- Ag1 Hg1 Li1 S4 Si1 (space group I4̄): SevenNet-l3i5 (machine-learned potential) elastic stiffness constant C44 18.17 GPa, Poisson's ratio from the Hill-averaged bulk and shear moduli 0.340, isotropic aggregate VP 3.822 km/s, transverse sound velocity vt of the polycrystalline aggregate 1.881 km/s, Debye temperature ΘD from the average sound velocity 223.9 K
- ordered Cs₀.₅Rb₁.₅Te (space group P4̄m2): PET-OMat-S (machine-learned potential) elastic stiffness constant C44 4.40 GPa, Poisson's ratio from the Hill-averaged bulk and shear moduli 0.307, isotropic aggregate VP 2.305 km/s, transverse sound velocity vt of the polycrystalline aggregate 1.216 km/s, Debye temperature ΘD from the average sound velocity 106.3 K
- lutetium rhodium fluoride (LuRhF₆) (space group R3̄): SevenNet-0 (machine-learned potential) elastic stiffness constant C44 33.32 GPa, Poisson's ratio from the Hill-averaged bulk and shear moduli 0.159, isotropic aggregate VP 3.131 km/s, transverse sound velocity vt of the polycrystalline aggregate 1.993 km/s, Debye temperature ΘD from the average sound velocity 263.5 K
- Na2PH (space group I4mm): PET-OMAD-S (machine-learned potential) elastic stiffness constant C44 8.14 GPa, Poisson's ratio from the Hill-averaged bulk and shear moduli 0.272, isotropic aggregate VP 4.932 km/s, transverse sound velocity vt of the polycrystalline aggregate 2.758 km/s, Debye temperature ΘD from the average sound velocity 336.4 K
- intermetallic Mo₃W₂Al (space group P4/mmm): PET-OMat-S (machine-learned potential) elastic stiffness constant C44 83.67 GPa, Poisson's ratio from the Hill-averaged bulk and shear moduli 0.332, isotropic aggregate VP 5.310 km/s, transverse sound velocity vt of the polycrystalline aggregate 2.664 km/s, Debye temperature ΘD from the average sound velocity 354.9 K
- MgHfNi2 (space group Fm-3m): SOGGA elastic stiffness constant C44 75.39 GPa, Poisson's ratio from the Hill-averaged bulk and shear moduli 0.314, isotropic aggregate VP 4.883 km/s, transverse sound velocity vt of the polycrystalline aggregate 2.545 km/s, Debye temperature ΘD from the average sound velocity 348.9 K
- intermetallic TiAg₂ (space group P6/mmm): MACE-MPA-0 (machine-learned potential) elastic stiffness constant C44 16.17 GPa, Poisson's ratio from the Hill-averaged bulk and shear moduli 0.345, isotropic aggregate VP 3.933 km/s, transverse sound velocity vt of the polycrystalline aggregate 1.914 km/s, Debye temperature ΘD from the average sound velocity 246.7 K
- ordered LaAs₀.₅Sb₀.₅ (space group P4/mmm): PET-OMat-S (machine-learned potential) elastic stiffness constant C44 19.22 GPa, Poisson's ratio from the Hill-averaged bulk and shear moduli 0.265, isotropic aggregate VP 3.969 km/s, transverse sound velocity vt of the polycrystalline aggregate 2.243 km/s, Debye temperature ΘD from the average sound velocity 232.8 K
- As1 Ni6 Si1 (space group P4/mmm): GGA-PBEsol elastic stiffness constant C44 108.5 GPa, Poisson's ratio from the Hill-averaged bulk and shear moduli 0.312, isotropic aggregate VP 6.333 km/s, transverse sound velocity vt of the polycrystalline aggregate 3.308 km/s, Debye temperature ΘD from the average sound velocity 499.8 K
- sodium lithium arsenide (NaLi₂As) (space group R3m): MACE-MPA-0 (machine-learned potential) elastic stiffness constant C44 8.25 GPa, Poisson's ratio from the Hill-averaged bulk and shear moduli 0.243, isotropic aggregate VP 4.754 km/s, transverse sound velocity vt of the polycrystalline aggregate 2.771 km/s, Debye temperature ΘD from the average sound velocity 328.2 K
- Zr4V2C3 (space group P31m): SevenNet-l3i5 (machine-learned potential) (remark: doubtful: the cell is unstable against strain in DFT) elastic stiffness constant C44 39.98 GPa, Poisson's ratio from the Hill-averaged bulk and shear moduli 0.315, isotropic aggregate VP 5.867 km/s, transverse sound velocity vt of the polycrystalline aggregate 3.046 km/s, Debye temperature ΘD from the average sound velocity 408.5 K
- VPd2Ag (space group P4/mmm): PET-OMAD-S (machine-learned potential) elastic stiffness constant C44 82.79 GPa, Poisson's ratio from the Hill-averaged bulk and shear moduli 0.329, isotropic aggregate VP 4.918 km/s, transverse sound velocity vt of the polycrystalline aggregate 2.481 km/s, Debye temperature ΘD from the average sound velocity 338.8 K
- intermetallic ZrRhBi (space group F4̄3m): optB88-vdW elastic stiffness constant C44 48.61 GPa, Poisson's ratio from the Hill-averaged bulk and shear moduli 0.323, isotropic aggregate VP 4.374 km/s, transverse sound velocity vt of the polycrystalline aggregate 2.235 km/s, Debye temperature ΘD from the average sound velocity 265.0 K
- As1 B4 P2 Sb1 (space group P4̄m2): GFN1-xTB (tight binding) elastic stiffness constant C44 130.8 GPa, Poisson's ratio from the Hill-averaged bulk and shear moduli 0.192, theoretical Vickers hardness (Hv, empirical model) 17.27 GPa, isotropic aggregate VP 7.989 km/s, transverse sound velocity vt of the polycrystalline aggregate 4.932 km/s, Debye temperature ΘD from the average sound velocity 683.2 K
- O6 Pb1 S1 Sr1 (space group P312): PET-MAD-S 1.6 (machine-learned potential) elastic stiffness constant C44 44.75 GPa, Poisson's ratio from the Hill-averaged bulk and shear moduli 0.300, isotropic aggregate VP 5.386 km/s, transverse sound velocity vt of the polycrystalline aggregate 2.878 km/s, Debye temperature ΘD from the average sound velocity 402.8 K
- ordered InP₀.₇₅Sb₀.₂₅ (space group R3m): GGA-PBEsol elastic stiffness constant C44 23.51 GPa, Poisson's ratio from the Hill-averaged bulk and shear moduli 0.303, theoretical Vickers hardness (Hv, empirical model) 3.977 GPa, isotropic aggregate VP 4.284 km/s, transverse sound velocity vt of the polycrystalline aggregate 2.277 km/s, Debye temperature ΘD from the average sound velocity 250.9 K
- PdIn2 (space group Fm-3m): GGA-PBEsol elastic stiffness constant C44 28.84 GPa, Poisson's ratio from the Hill-averaged bulk and shear moduli 0.363, isotropic aggregate VP 3.833 km/s, transverse sound velocity vt of the polycrystalline aggregate 1.776 km/s, Debye temperature ΘD from the average sound velocity 214.5 K
- cesium zinc phosphide (CsZnP) (space group P6̄m2): PET-OMat-S+D3(BJ) (machine-learned potential) elastic stiffness constant C44 11.11 GPa, Poisson's ratio from the Hill-averaged bulk and shear moduli 0.259, isotropic aggregate VP 3.760 km/s, transverse sound velocity vt of the polycrystalline aggregate 2.145 km/s, Debye temperature ΘD from the average sound velocity 234.1 K
- barium iridium rhodium oxide (BaIrRhO₆) (space group P312): HSE elastic stiffness constant C44 28.62 GPa, Poisson's ratio from the Hill-averaged bulk and shear moduli 0.333, isotropic aggregate VP 4.700 km/s, transverse sound velocity vt of the polycrystalline aggregate 2.352 km/s, Debye temperature ΘD from the average sound velocity 320.0 K
- As1 C2 Ge1 Zr4 (space group P6̄m2): PET-OMAD-S (machine-learned potential) elastic stiffness constant C44 117.8 GPa, Poisson's ratio from the Hill-averaged bulk and shear moduli 0.257, isotropic aggregate VP 6.163 km/s, transverse sound velocity vt of the polycrystalline aggregate 3.526 km/s, Debye temperature ΘD from the average sound velocity 462.1 K
- Al1 As2 In3 Sb2 (space group P3m1): GAM elastic stiffness constant C44 18.89 GPa, Poisson's ratio from the Hill-averaged bulk and shear moduli 0.254, theoretical Vickers hardness (Hv, empirical model) 3.286 GPa, isotropic aggregate VP 3.693 km/s, transverse sound velocity vt of the polycrystalline aggregate 2.122 km/s, Debye temperature ΘD from the average sound velocity 219.1 K
- In2PdNi (space group P4/mmm): PET-OMat-S (machine-learned potential) elastic stiffness constant C44 52.10 GPa, Poisson's ratio from the Hill-averaged bulk and shear moduli 0.361, isotropic aggregate VP 3.995 km/s, transverse sound velocity vt of the polycrystalline aggregate 1.864 km/s, Debye temperature ΘD from the average sound velocity 243.3 K
- Ga6 P5 Sb1 (space group P3m1): GGA-PBEsol elastic stiffness constant C44 36.32 GPa, Poisson's ratio from the Hill-averaged bulk and shear moduli 0.264, theoretical Vickers hardness (Hv, empirical model) 6.362 GPa, isotropic aggregate VP 5.407 km/s, transverse sound velocity vt of the polycrystalline aggregate 3.061 km/s, Debye temperature ΘD from the average sound velocity 365.1 K
- intermetallic CuAg (space group P6̄m2): PET-OMAD-S (machine-learned potential) elastic stiffness constant C44 40.11 GPa, Poisson's ratio from the Hill-averaged bulk and shear moduli 0.355, isotropic aggregate VP 4.328 km/s, transverse sound velocity vt of the polycrystalline aggregate 2.053 km/s, Debye temperature ΘD from the average sound velocity 283.9 K
- intermetallic CuIn₂ (space group Fm3̄m): r²SCAN elastic stiffness constant C44 34.63 GPa, Poisson's ratio from the Hill-averaged bulk and shear moduli 0.286, isotropic aggregate VP 3.782 km/s, transverse sound velocity vt of the polycrystalline aggregate 2.070 km/s, Debye temperature ΘD from the average sound velocity 249.8 K
- As4 Ge1 Si1 Zn2 (space group I4̄): MACE-MPA-0 (machine-learned potential) elastic stiffness constant C44 39.95 GPa, Poisson's ratio from the Hill-averaged bulk and shear moduli 0.308, isotropic aggregate VP 4.724 km/s, transverse sound velocity vt of the polycrystalline aggregate 2.487 km/s, Debye temperature ΘD from the average sound velocity 291.7 K
- B2 Fe1 O6 Sc1 (space group R3̄): PET-OMat-S (machine-learned potential) (remark: not the ground state) elastic stiffness constant C44 74.75 GPa, Poisson's ratio from the Hill-averaged bulk and shear moduli 0.277, isotropic aggregate VP 8.736 km/s, transverse sound velocity vt of the polycrystalline aggregate 4.850 km/s, Debye temperature ΘD from the average sound velocity 752.2 K
- La1 N1 O2 Y2 (space group P3̄m1): GGA-PBEsol elastic stiffness constant C44 115.8 GPa, ħω_p (directional average) 4.139 eV, ħω_p,ab 4.204 eV, Drude plasma frequency for light polarized along c 4.005 eV, ⟨ρλ⟩ (orientational average) 19.32 10⁻¹⁶ Ω m², bulk resistivity × MFP, basal plane 18.43 10⁻¹⁶ Ω m²
- Ga5N3P2 (space group R3m): PET-OMat-S (machine-learned potential) elastic stiffness constant C44 54.29 GPa, Poisson's ratio from the Hill-averaged bulk and shear moduli 0.264, theoretical Vickers hardness (Hv, empirical model) 9.065 GPa, isotropic aggregate VP 6.130 km/s, transverse sound velocity vt of the polycrystalline aggregate 3.473 km/s, Debye temperature ΘD from the average sound velocity 465.2 K
- B2 MgLa (space group Pm3̄m): r²SCAN elastic stiffness constant C44 36.77 GPa, Poisson's ratio from the Hill-averaged bulk and shear moduli 0.247, isotropic aggregate VP 3.802 km/s, transverse sound velocity vt of the polycrystalline aggregate 2.204 km/s, Debye temperature ΘD from the average sound velocity 230.9 K
- CaGa2Se4 (space group I422): PET-OMAD-S (machine-learned potential) elastic stiffness constant C44 23.75 GPa, Poisson's ratio from the Hill-averaged bulk and shear moduli 0.249, isotropic aggregate VP 3.663 km/s, transverse sound velocity vt of the polycrystalline aggregate 2.116 km/s, Debye temperature ΘD from the average sound velocity 241.7 K
- intermetallic RuRh (space group P6̄m2): PET-OMAD-S (machine-learned potential) elastic stiffness constant C44 140.6 GPa, Poisson's ratio from the Hill-averaged bulk and shear moduli 0.280, isotropic aggregate VP 6.434 km/s, transverse sound velocity vt of the polycrystalline aggregate 3.560 km/s, Debye temperature ΘD from the average sound velocity 497.4 K